DFT results

| compound | symmetry | system | method | remark | result | expt. |
|---|---|---|---|---|---|---|
| Ag | - | - | GGA-PBE | - | average DOS within approximately ±0.4 eV of the Fermi level 0.276 states/eV per atom; unscreened plasma energy averaged over polarisation directions 9.246 eV; product of resistivity and electron mean free path, averaged over directions 8.318 10⁻¹⁶ Ω m² | plasma energy = 9.01 eV |
| Hf2ZrSe4Te2 | P3m1 | - | r²SCAN+D3(BJ) | - | average DOS within approximately ±0.4 eV of the Fermi level 0.179 states/eV per atom | - |
| CrSeTe | P3m1 | neutral Te vacancy, 27-atom cell | rev-vdW-DF2 | - | average DOS within approximately ±0.4 eV of the Fermi level 0.521 states/eV per atom; degree of spin polarisation around EF 59.16 %; total spin moment per cell 21.45 μB; max. atomic spin moment ms 2.629 μB | - |
| CoNi2Si6 | P-3m1 | As substituting for Si (next to 3 Co, 1 Ni and 6 Si), 1 in 24 | GGA-PBE | - | average DOS within approximately ±0.4 eV of the Fermi level 0.228 states/eV per atom | - |
| SnTaSe4 | P-3m1 | neutral V_Se defect (next to 3 Ta), periodic cell with 24 atoms | LDA | - | average DOS within approximately ±0.4 eV of the Fermi level 0.289 states/eV per atom | - |
| WMoGe4 | Cmme | - | GGA-PBEsol | - | average DOS within approximately ±0.4 eV of the Fermi level 0.254 states/eV per atom | - |
| ordered Ta0.6Nb0.4Si | Immm | - | optB88-vdW | - | average DOS within approximately ±0.4 eV of the Fermi level 0.628 states/eV per atom | - |
| Zn3Pt3Ge2 | Pm | - | optB88-vdW | - | average DOS within approximately ±0.4 eV of the Fermi level 0.326 states/eV per atom | - |
| RuRh3 | Imm2 | - | GGA-PBE | - | average DOS within approximately ±0.4 eV of the Fermi level 1.433 states/eV per atom; unscreened plasma energy averaged over polarisation directions 6.746 eV; product of resistivity and electron mean free path, averaged over directions 4.751 10⁻¹⁶ Ω m²; mixing energy relative to Ru and Rh in the P63/mmc structure 9.301 meV atom⁻¹ | - |
| CuCo | R-3m | - | GGA-PBE | - | average DOS within approximately ±0.4 eV of the Fermi level 0.940 states/eV per atom; degree of spin polarisation around EF -61.81 %; max. atomic spin moment ms 1.603 μB | - |
| TiMo3S8 | P-6m2 | - | r²SCAN+rVV10 | - | average DOS within approximately ±0.4 eV of the Fermi level 0.138 states/eV per atom | - |
| alpha′-InAg3 | - | Cu_Ag defect, 1 in every 24 substituted | GGA-PBEsol | doubtful | average DOS within approximately ±0.4 eV of the Fermi level 0.313 states/eV per atom | - |
| L10 CuAu | - | Ag_Cu defect, 12.5% Ag doping | GGA-PBEsol | - | average DOS within approximately ±0.4 eV of the Fermi level 0.286 states/eV per atom | - |
| Ta2PdS3TeSe2 | - | 2D form | GGA-PBEsol | - | average DOS within approximately ±0.4 eV of the Fermi level 0.225 states/eV per atom | - |
| Al2NiCo | P4/mmm | Au_Ni defect, 25% Au doping | GGA-PBEsol | - | average DOS within approximately ±0.4 eV of the Fermi level 0.494 states/eV per atom; degree of spin polarisation around EF 1.00 %; total spin moment per cell 2.303 μB; max. atomic spin moment ms 0.587 μB | - |
| Al3Cu4Ru3 | Pm | Pd_Cu defect (next to 2 Al, 5 Cu and 5 Ru), 12.5% Pd doping | GGA-PBEsol | - | average DOS within approximately ±0.4 eV of the Fermi level 0.604 states/eV per atom | - |
| LaPt5 | P6/mmm | neutral Pt interstitial, 36-atom cell | GGA-PBEsol | - | average DOS within approximately ±0.4 eV of the Fermi level 0.657 states/eV per atom | - |
| ordered Hf0.25Ti0.75Si2 | C222 | Ge_Si defect (site 1 of 3), 1 in every 16 substituted | GGA-PBEsol | - | average DOS within approximately ±0.4 eV of the Fermi level 0.342 states/eV per atom | - |
| ZrMo2 | I41/amd | Hf substituting for Zr, under -0.8% of biaxial strain in the (001) plane, 1 in 8 | r²SCAN | - | average DOS within approximately ±0.4 eV of the Fermi level 0.574 states/eV per atom | - |
| Co2Ta4N | Fd-3m | neutral H_i defect, periodic cell with 28 atoms | r²SCAN | - | average DOS within approximately ±0.4 eV of the Fermi level 0.591 states/eV per atom; degree of spin polarisation around EF -24.74 %; total spin moment per cell 10.86 μB; max. atomic spin moment ms 1.258 μB | - |
| MoHfN2 | P3 | - | GGA-PBEsol | - | average DOS within approximately ±0.4 eV of the Fermi level 0.193 states/eV per atom | - |
| inverse Heusler RuMn2Si | - | - | rev-vdW-DF2 | doubtful | average DOS within approximately ±0.4 eV of the Fermi level 0.492 states/eV per atom; max. atomic spin moment ms 2.460 μB | - |
| Hg | P6/mmm | - | GGA-PBE | doubtful | average DOS within approximately ±0.4 eV of the Fermi level 0.267 states/eV per atom | - |
| ordered Sn0.25Si0.25Ge0.5 | R3m | - | GGA-PBE | - | average DOS within approximately ±0.4 eV of the Fermi level 0.087 states/eV per atom; alloy formation enthalpy from the R3m parent compounds SnSi3 and SnGe3 9.530 meV atom⁻¹ | - |
| AlIn3C2O2 | P3m1 | - | r²SCAN | - | average DOS within approximately ±0.4 eV of the Fermi level 0.152 states/eV per atom | - |
| Ge | P63/mmc | Zn substituting for Ge (site 1 of 2), 1 in 36 | LDA | - | average DOS within approximately ±0.4 eV of the Fermi level 0.462 states/eV per atom | - |
| TaNb3N4 | P-6m2 | O substituting for N (next to 6 Nb), 25% O | WC | - | average DOS within approximately ±0.4 eV of the Fermi level 0.372 states/eV per atom | - |
| Y2CH2 | P-3m1 | B substituting for C, 1 in 6 | GGA-PBE | - | average DOS within approximately ±0.4 eV of the Fermi level 0.321 states/eV per atom | - |
| ordered Ta0.5Nb0.5C | P-6m2 | O_C defect (next to 6 Ta), 1 in every 16 substituted | GGA-PBEsol | - | average DOS within approximately ±0.4 eV of the Fermi level 0.246 states/eV per atom | - |
| Al2Ga2ZnPt | R3m | neutral V_Ga defect (4-fold site), periodic cell with 24 atoms | GGA-PBE | - | average DOS within approximately ±0.4 eV of the Fermi level 0.366 states/eV per atom | - |
| TaVC2 | R-3m | W_V defect, 14.3% W doping | LDA | - | average DOS within approximately ±0.4 eV of the Fermi level 0.405 states/eV per atom | - |
| HfMg | R-3m | neutral V_Mg defect, periodic cell with 32 atoms | r²SCAN | - | average DOS within approximately ±0.4 eV of the Fermi level 0.782 states/eV per atom | - |